Calculated properties

beta-Y5Mg24(110) surface (2 Mg termination above YMg2) was studied in r2SCAN, where its outer atoms move out from slab middle (Mg) equals -0.21 Å.

Within r2SCAN, the (001) surface of CaAlSiN3 [P21] (ending in 2 N over AlSi) is found to have an outer atoms move out from slab middle (N) of -0.16 Å.

Within r2SCAN, LaNiPdSi2(001) surface [No. 119] (half a plane of La termination above Si) is found to have an outer atoms move out from slab middle (La) of -0.26 Å.

Within r2SCAN, La(SO4)Cl(010) surface [No. 14] (La termination above O) is found to have an outer atoms move out from slab middle (La) of -0.48 Å.

Within r2SCAN+rVV10, BaBi2(001) surface [No. 11] (Bi termination above Ba) is found to have an outer atoms move out from slab middle (Bi) of -0.18 Å.

La3MnFeS7(10-10) surface [No. 173] (S termination above S and La) was studied in r2SCAN, where its outer atoms move out from slab middle (S) equals -0.17 Å.

Sc6Sb5Se(010) surface [No. 12] (Sc2Sb2 termination above Sc2SbSe) was studied in r2SCAN, where its outer atoms move out from slab middle (Sc) equals -0.28 Å and its outer atoms move out from slab middle (Sb) equals 0.19 Å.

Within r2SCAN, the (001) surface of Ge(SeO3)2 [P21/c] (ending in O over Se) is found to have an outer atoms move out from slab middle (O) of 0.09 Å.

Rb2CuBr2Cl2(100) surface [No. 64] (Br termination above Rb) was studied in r2SCAN+rVV10, where its outer atoms move out from slab middle (Br) equals 0.01 Å.

Pt4B(10-11) surface [No. 166] (2 Pt termination above B) was studied in r2SCAN, where its outer atoms move out from slab middle (Pt) equals -0.25 Å.

The (001) surface of anorpiment (As2S3) [P-1] (ending in S over As, S, As, S and S) was studied in r2SCAN+rVV10, where its outer atoms move out from slab middle (S) equals 0.01 Å.

Within r2SCAN, CrNi2Ir(112) surface [No. 119] (CrNi2Ir termination above CrNi2Ir) is found to have an outer atoms move out from slab middle (Cr) of 0.02 Å, an outer atoms move out from slab middle (Ni) of -0.02 Å and an outer atoms move out from slab middle (Ir) of -0.07 Å.

Within r2SCAN, FeB-type YbCu(001) surface (YbCu termination above YbCu) is found to have an outer atoms move out from slab middle (Yb) of -0.01 Å and an outer atoms move out from slab middle (Cu) of -0.25 Å.

BaTeO3(011) surface [No. 11] (Te termination above O) was studied in r2SCAN, where its outer atoms move out from slab middle (Te) equals 0.38 Å.

Within r2SCAN, TiSn3O8(001) surface [No. 71] (2 O termination above TiSn3O4) is found to have an outer atoms move out from slab middle (O) of 0.00 Å.

The (001) surface of BaPtAs2 [Cmcm] (ending in BaPtAs2 over BaPtAs2) was studied in r2SCAN, where its outer atoms move out from slab middle (Ba) equals 0.07 Å and its outer atoms move out from slab middle (Pt) equals -0.27 Å.

Within r2SCAN, CsCl-type VRu(110) surface (VRu termination above VRu) is found to have an outer atoms move out from slab middle (V) of 0.05 Å and an outer atoms move out from slab middle (Ru) of -0.13 Å.

Within r2SCAN, Cu2O(120) surface [No. 11] (half a plane of Cu termination above O) is found to have an outer atoms move out from slab middle (Cu) of -1.69 Å.

ScZn12(110) surface [No. 139] (half a plane of Zn termination above 2 Zn and 2 Zn) was studied in r2SCAN, where its outer atoms move out from slab middle (Zn) equals 0.00 Å.

rocksalt CsH(110) surface (CsH termination above CsH) was studied in r2SCAN+rVV10, where its outer atoms move out from slab middle (Cs) equals -0.04 Å and its outer atoms move out from slab middle (H) equals -0.15 Å.

Within r2SCAN+rVV10, TlTmSe2(0001) surface [No. 166] (half a plane of Tl termination above Se) is found to have an outer atoms move out from slab middle (Tl) of -0.39 Å.

Within r2SCAN, Ba3Fe2PtO9(20-1) surface [No. 12] (half a plane of BaO termination above FeO2, BaO and PtO2) is found to have an outer atoms move out from slab middle (Ba) of -0.01 Å and an outer atoms move out from slab middle (O) of 0.38 Å.

Within r2SCAN+rVV10, Mg(H2SO4)2(HSO4)2(001) surface [No. 14] (O termination above H (out of HO2), 2 O (out of HO2), H (out of HO), O, half a plane of S, O (out of HO), O, H (out of HO2), 2 O (out of HO2) and Mg) is found to have an outer atoms move out from slab middle (O) of 0.00 Å.

ZrPt(001) surface [No. 63] (ZrPt termination above ZrPt) was studied in r2SCAN, where its outer atoms move out from slab middle (Zr) equals -0.12 Å and its outer atoms move out from slab middle (Pt) equals -0.09 Å.